Calculated properties

α-cristobalite SiO2(101) with 4.9 single silanols per nm², reaction O-Nb(OEt)4* + H2O → O-Nb(OH)(OEt)3* + EtOH (co-reactant's ligand exchange; following O-H* + Nb(OEt)5 → O-Nb(OEt)4* + EtOH; the grafted Nb is bonded to one O and one OH of the surface), 1.63 nm² cell by HSE06-D3(BJ)//r2SCAN+rVV10 with a ωB97M-V cluster correction (remark: not checked against measurements) => energy of adsorption of the unreacted species (exothermic taken as negative) -0.79 eV, reaction energy from separated reactants to separated products 0.57 eV, energy change on going from infinitely separated reactants to surface-bound products, before any desorb -0.77 eV, energy required to desorb the gaseous product 1.34 eV